Simulation summary

| crystal | space group | theory | remark | formation enthalpy [eV atom⁻¹] |
|---|---|---|---|---|
| ordered Ga0.5Al0.5P | R3m | PBE+SOC | doubtful: it includes the strain energy of another functional's geometry | -0.53 |